DFT results

1. InGa2N3 (P63mc, no. 186), -1.5% (0001) biaxial strain: PBE+D3 hole effective mass m_h* harmonically averaged over directions 0.259 mₑ
2. GeSiC2 (P-6m2, no. 187), ε_[0001] = +1%, uniaxial: PBE+D3(BJ) hole effective mass m_h* harmonically averaged over directions 0.526 mₑ
3. Al2B3N4P (Imm2, no. 44): DFT-PBE (remark: doubtful) hole effective mass m_h* harmonically averaged over directions 0.416 mₑ
4. wurtzite CdTe, -1% (0001) biaxial strain: DFT-PBE hole effective mass m_h* harmonically averaged over directions 0.165 mₑ, total energy per atom referenced to zero strain 1.746 meV per atom, mean in-plane stress (negative in compression) -0.667 GPa; vs expt.: unstrained CdTe (zincblende, F-43m): hole mass 0.63 m_e (300 K)
5. Al3GaS6 (R3): DFT (LDA) hole effective mass m_h* harmonically averaged over directions 0.662 mₑ
6. ScGaAl2N4 (Cm): DFT-PBE hole effective mass m_h* harmonically averaged over directions 2.223 mₑ, Hill shear modulus 80.08 GPa, VRH Young's modulus 207.3 GPa, Voigt-Reuss-Hill Poisson ratio ν_VRH 0.295, longitudinal wave speed c_L in a polycrystal 8.378 km/s
7. OsSbS (P21/c, no. 14), uniaxial ε_[100] = +4.5%, ε_⊥ = 0: DFT-PBEsol hole effective mass m_h* harmonically averaged over directions 0.594 mₑ, uniaxial stress (tension positive) 11.67 GPa
8. Al2S3 (Cc, no. 9), with the lattice vectors of Ga2S3: r2SCAN+rVV10 hole effective mass m_h* harmonically averaged over directions 1.418 mₑ
9. lanarkite (Pb2SO5): DFT-PBEsol (remark: doubtful) hole effective mass m_h* harmonically averaged over directions 1.755 mₑ
10. Al6TeO12 (R-3, no. 148): DFT-PBEsol hole effective mass m_h* harmonically averaged over directions 1.101 mₑ, Hill shear modulus 116.8 GPa, VRH Young's modulus 298.2 GPa, C11 380.9 GPa, C12 136.1 GPa, C13 157.7 GPa
11. SnSiO4 (P321): DFT-r2SCAN hole effective mass m_h* harmonically averaged over directions 1.544 mₑ
12. LiAsO3 (R-3c), +1.5% biaxial strain in the (0001) plane: RPBE (remark: doubtful) hole effective mass m_h* harmonically averaged over directions 1.666 mₑ